{"compound": "NiSeS", "space_group": "P21/c, No. 14", "method": "PBE", "formation energy from the elements [eV atom⁻¹]": -0.24}